According to r2SCAN+U, CoPtAsO6 (P-31c) has a (ρλ)_max (worst transport axis) of 40.9 ×10⁻¹⁶ Ω m² and a charge-current spin polarization P$_{j}$ of -100 %.
According to r²SCAN, orthorhombic Co$_{2}$MoNb$_{3}$ (Fmm2) has a (ρλ)_max (worst transport axis) of 15.7 ×10⁻¹⁶ Ω m².
At the r²SCAN level, tetragonal FeNi$_{4}$S$_{4}$ (I$\bar{4}$2m) shows a (ρλ)_max (worst transport axis) of 21.2 ×10⁻¹⁶ Ω m² and a charge-current spin polarization P$_{j}$ of 94 %.
According to r²SCAN, orthorhombic AuAgLa$_{2}$ (Pmn2$_{1}$) has a (ρλ)_max (worst transport axis) of 32.3 ×10⁻¹⁶ Ω m².
At the r²SCAN level, monoclinic Zn$_{2}$IrMg$_{3}$ (P2/m) shows a (ρλ)_max (worst transport axis) of 18.7 ×10⁻¹⁶ Ω m².
At the r²SCAN level, orthorhombic MoGe$_{2}$ (Pnma) shows a (ρλ)_max (worst transport axis) of 108 ×10⁻¹⁶ Ω m².
According to r²SCAN, tetragonal InAgMg$_{14}$ (P4/mmm) has a (ρλ)_max (worst transport axis) of 11.9 ×10⁻¹⁶ Ω m².
According to r²SCAN, Au2PdRhSr8 (P2/m) has a (ρλ)_max (worst transport axis) of 54.6 ×10⁻¹⁶ Ω m².